DFT results

We ran rSCAN on a neutral Y vacancy (site 2 of 2) in Sc4Y3N7 (space group #71) (supercell size: 28 atoms, reference: pure elements) (remark: doubtful: it includes the strain energy of another functional's geometry) and found that its formation enthalpy is 9.7 eV.
We ran MACE-MPA-0 (machine-learned potential) on a neutral Si vacancy in Al6RuSi2 (space group #157) (supercell size: 27 atoms, reference: pure elements) and found that its formation enthalpy is 0.9 eV.
We ran PBEsol on a neutral In vacancy (site 3 of 3) in Al3GaIn4P8 (space group #8) (supercell size: 32 atoms, reference: pure elements) and found that its formation enthalpy is 3.1 eV.
When a neutral Li interstitial defect in Al2BiTiO6 (space group #146) (supercell size: 40 atoms, reference: pure elements) is calculated with MACE-MPA-0 (machine-learned potential), the formation enthalpy is 1.3 eV.
When a neutral S-on-N antisite in Y4CNS2 (space group #164) (supercell size: 32 atoms, reference: pure elements) is calculated with OFR2 (remark: doubtful: it includes the strain energy of another functional's geometry), the formation enthalpy is -0.2 eV.
When a neutral Te vacancy (next to 3 Ta) in TaHfS2Te2 (space group #156) (supercell size: 24 atoms, reference: pure elements) is calculated with rev-vdW-DF2 (remark: doubtful: it includes the strain energy of another functional's geometry), the formation enthalpy is 2.0 eV.
We ran MACE-MPA-0 (machine-learned potential) on a neutral Pt vacancy (site 1 of 4) in Ti2Pt9Ge (space group P4/mmm) (24-atom cell, from the pure elements) and found that its formation enthalpy is 0.9 eV.
When a neutral Rb vacancy in GaRbPH (space group #156) (supercell size: 36 atoms, reference: pure elements) is calculated with AM05 (remark: doubtful: it includes the strain energy of another functional's geometry), the formation enthalpy is 2.2 eV.
When a neutral F vacancy (site 3 of 3) in Sc2CsF7 (space group #65) (supercell size: 30 atoms, reference: pure elements) is calculated with HSE06 (remark: doubtful: it includes the strain energy of another functional's geometry), the formation enthalpy is 6.5 eV.
We ran r²SCAN+D4+SOC on a neutral Al vacancy (site 2 of 2) in Al2Ga6P5Sb3 (space group #160) (supercell size: 48 atoms, reference: pure elements) (remark: doubtful: it includes the strain energy of another functional's geometry) and found that its formation enthalpy is 1.9 eV.
When a neutral O vacancy (site 1 of 6) in Ti2HfO6 (space group #1) (supercell size: 36 atoms, reference: pure elements) is calculated with HSE06, the formation enthalpy is 4.7 eV.
When a neutral Ta-on-Mo antisite in Ta2Mo (space group I4/mmm) (27-atom cell, Ta-rich) is calculated with PBEsol, the formation enthalpy is 0.2 eV.